First-principles data

| Formula | Symmetry | Method | Formation energy per atom [eV per atom] |
|---|---|---|---|
| ordered In0.25Ga0.75P0.5Sb0.5 | C2, No. 5 | PBEsol | -0.2 |
| Bi2LaAlO6 | R3, No. 146 | MACE-MPA-0 (machine-learned potential) | -2.3 |